Simulation summary

Within r2SCAN, Cu2TeY2 (P-6m2, #187) is found to have a DOS within ~0.4 eV of EF of 0.614 states/eV per atom.
the (001) CrNiP surface (Pnma, #62) (d_slab = 6.7 Å) was studied in SevenNet-l3i5 (machine-learned potential) (remark: not the ground state), where its surface energy per unit area equals 1.66 J m⁻².
A neutral vacant rhodium site (site 3 of 3) in IrMo2Rh5 (Amm2, #38) (simulation box of 32 atoms) was studied in r2SCAN, where its mean outward relaxation of the nearest neighbours around the defect equals -0.044 Å and its greatest distance moved by any host atom equals 0.074 Å.
Within PBEsol+DMFT, a (100) film of YMn2GeSi (about 8 Å thick) is found to have a largest paramagnetic-state d-shell local moment at long times of 3.036 μ_B and a max. d-shell μ_inst of 3.280 μ_B.